According to HSE06, a neutral vacant Y site in YAuBi2 in #123 (32-atom cell) has a density of states within about 0.4 eV of the Fermi energy of 0.427 states/eV per atom.

According to PBEsol, Ca3AgAu2PSb2 in #38 has a highest phonon frequency at q = 0 for the cell used in the calculation of 254.3 1/cm.

At the LDA level, a (110) slab of L10 FeNi in #123 (8.7 Å film) (remark: doubtful: it includes the strain energy of another functional's geometry) shows a surface energy per unit area of 3.3 J m-2.

At the r2SCAN level, V5Pd in #65 shows a unit cell dimension a of 4.375 Å, a unit-cell parameter b of 12.29 Å, a length of lattice vector c of 3.008 Å, a ρ_calc of 7.415 g/cm3, a mean distance to the closest neighbouring atom of 2.504 Å and a V–neighbour distance averaged over the 8 closest atoms of 2.590 Å.

According to r2SCAN, ZrRhPdAl in #119 has an enthalpy of formation of -0.9 eV per atom.

At the r2SCAN+SOC level, SrAlSi2 in P-3m1 shows a density of states within about 0.4 eV of the Fermi energy of 0.170 states/eV per atom.

According to optB86b-vdW, Ta4WTe10 in #8 has a density of states within about 0.4 eV of the Fermi energy of 0.618 states/eV per atom.

According to optB88-vdW, La2Pd5P2 in #123 has a density of states within about 0.4 eV of the Fermi energy of 0.310 states/eV per atom.

According to HSE06, a (10-10) slab of NbFe3Ga2 in #164 (7.1 Å film) has a density of states within about 0.2 eV of the Fermi energy of 0.314 states/eV per atom, a spin polarization ratio near the Fermi energy of 19.27 % and a largest single-site spin moment (m_max) of 2.913 μB.

At the r2SCAN level, a neutral vacant Li site in K2Li2SSe in #99 (24-atom cell) shows a total spin magnetic moment of the cell of 1 μB and a largest single-site spin moment (m_max) of 0.192 μB.

At the PET-OMat-S (machine-learned potential) level, Ir8Ag5Rh in #38 shows an atomic volume of 16 Å^3/atom.

At the r2SCAN+rVV10 level, the (11-20) surface of Sc4PtNi3 in R-3m (11.2 Å film) shows a WF of 3.7 eV.

According to r2SCAN, a P-on-Se substitution (next to 3 Pt) in Pt3NiSe8 in #166 (1 in 32) has a density of states within about 0.4 eV of the Fermi energy of 0.230 states/eV per atom.

According to PBEsol, a (001) slab of TlFeBr3 in #62 (7.5 Å film) has a magnetic moment of 0.8 μB/atom.

According to PBEsol, a (001) slab of Sr3Si2As4 in #15 (9.3 Å film) has a surface energy per unit area of 0.5 J m-2.

According to rev-vdW-DF2, SnAsSe3 in #186 has a density of states within about 0.2 eV of the Fermi energy of 0.527 states/eV per atom.

At the PBEsol level, the (010) surface of FeSbSe in P21/c (6.0 Å film) shows an EA of 4.7 eV.

According to LDA, a neutral vacant Se site (next to 3 Mo) in TiMo3Se2Te6 in #156 (36-atom cell) has a density of states within about 0.4 eV of the Fermi energy of 0.423 states/eV per atom.

According to PBEsol+SOC, a Sn-on-Al substitution in HfAlC2 in #123 (1 in 8) has a density of states within about 0.4 eV of the Fermi energy of 0.488 states/eV per atom.

At the PBEsol level, a (10-10) slab of Ca2Pd in #189 (6.8 Å film) shows an ionisation energy of 2.8 eV.

At the HSE06 level, a neutral Rh-on-Cu antisite (site 3 of 3) in Rh3Cu5 in R-3m (32-atom cell) shows a density of states within about 0.4 eV of the Fermi energy of 0.633 states/eV per atom.

According to PBEsol, a (001) slab of Mg2SiO4 in #70 (8.1 Å film) has a theoretical min. direct gap of 3.262 eV. In the lab, bulk Mg2SiO4 (forsterite, Pnma) shows a band gap of 8.4 eV (single crystal).

According to WC, ScAl2N3 in #8 has a theoretical max. energy gap near E_F of 3.406 eV and a theoretical gap between the highest occupied and lowest unoccupied levels of 3.406 eV.

At the r2SCAN level, a Sc-on-Ba substitution in BaCaO2 in #62 (1 in 8) shows a ΔE_sub of 1.0 eV.